VMoGe4 (P21/m), (010) surface, 5.2 Å film
functional: DFT-PBEsol
remark: doubtful: it includes the strain energy of another functional's geometry
surface energy: 1.87 J m⁻²